{"compound": "B2 NiMn", "method": "LDA", "density of states within about 0.4 eV of the Fermi level [states/eV per atom]": 0.914, "spin polarisation near the Fermi level [%]": -34.07, "largest spin moment on one atom [μB]": 3.372}
{"compound": "orthorhombic Hf2TiNi4Si4", "space_group": "Immm, #71", "system": "neutral Si-site vacancy (VSi) (next to 2 Hf, 6 Ni and 1 Ti), 33-atom supercell", "method": "OFR2", "density of states within about 0.4 eV of the Fermi level [states/eV per atom]": 0.486}
{"compound": "monoclinic SnGe11", "space_group": "Pm, #6", "system": "neutral Ge-site vacancy (VGe) (site 4 of 11), 24-atom supercell", "method": "PBEsol", "remark": "doubtful: a label or description may not fit the structure that was computed", "density of states within about 0.4 eV of the Fermi level [states/eV per atom]": 0.221}
{"compound": "orthorhombic Nb6Fe2CuNi", "space_group": "Fmm2, #42", "method": "r2SCAN", "density of states within about 0.4 eV of the Fermi level [states/eV per atom]": 1.067, "energy of mixing from Nb3FeCu and Nb3FeNi in the Fmmm structure [meV/atom]": -0.077}
{"compound": "rhombohedral Sr4CaAl9", "space_group": "R-3m, #166", "system": "neutral interstitial Ca (Ca_i), 28-atom supercell", "method": "HSE06", "density of states within about 0.4 eV of the Fermi level [states/eV per atom]": 0.354}
{"compound": "hexagonal Ti2NAs", "space_group": "P63/mmc, #194", "system": "Bi on the Ti site (BiTi), 1 of 16 replaced", "method": "r2SCAN+rVV10+SOC", "density of states within about 0.4 eV of the Fermi level [states/eV per atom]": 0.406}
{"compound": "rhombohedral Mg4Ta3TiN8", "space_group": "R-3m, #166", "method": "SCAN+rVV10", "density of states within about 0.4 eV of the Fermi level [states/eV per atom]": 0.266}
{"compound": "hexagonal ZrTiCSe", "space_group": "P-6m2, #187", "system": "neutral N interstitial defect (N_i), 32-atom supercell", "method": "HSE06", "density of states within about 0.4 eV of the Fermi level [states/eV per atom]": 0.239}
{"compound": "Ti2Mo2S7Te", "space_group": "P3m1", "method": "OFR2", "density of states within about 0.4 eV of the Fermi level [states/eV per atom]": 0.321, "spin polarisation near the Fermi level [%]": 21.14, "largest spin moment on one atom [μB]": 0.492}
{"compound": "tetragonal Y2PdCu3Ga4", "space_group": "P-4m2, #115", "system": "neutral Y-site vacancy (VY), 30-atom supercell", "method": "PBEsol", "density of states within about 0.4 eV of the Fermi level [states/eV per atom]": 0.482}
{"compound": "hexagonal Hf3Ti2Ge3", "space_group": "P63/mcm, #193", "system": "Bi on the Ge site (BiGe), 1 of 12 replaced", "method": "HSEsol", "density of states within about 0.4 eV of the Fermi level [states/eV per atom]": 0.402}
{"compound": "monoclinic Sc3Au2Al3Zn", "space_group": "Cm, #8", "method": "r2SCAN-L", "density of states within about 0.4 eV of the Fermi level [states/eV per atom]": 0.576}
{"compound": "TaNbFe2B2", "space_group": "Amm2", "system": "neutral Ta vacancy, 30-atom cell", "method": "r2SCAN", "density of states within about 0.4 eV of the Fermi level [states/eV per atom]": 0.409, "spin polarisation near the Fermi level [%]": -20.54, "net spin moment of the cell [μB]": 22.93, "largest spin moment on one atom [μB]": 2.774}
{"compound": "triclinic Nb2PdS4", "space_group": "P-1, #2", "method": "HSE06", "density of states within about 0.4 eV of the Fermi level [states/eV per atom]": 0.356}
{"compound": "orthorhombic MgZr5ScSn", "space_group": "Amm2, #38", "method": "HSE06", "density of states within about 0.4 eV of the Fermi level [states/eV per atom]": 0.778, "energy of mixing from MgZr6Sn and MgSc6Sn in the P-6m2 structure [meV/atom]": 20.88}
{"compound": "rhombohedral Y6VO12", "space_group": "R-3, #148", "system": "neutral Li interstitial defect (Li_i), 38-atom supercell", "method": "r2SCAN", "remark": "doubtful", "density of states within about 0.4 eV of the Fermi level [states/eV per atom]": 0.402, "net spin moment of the cell [μB]": 0.991}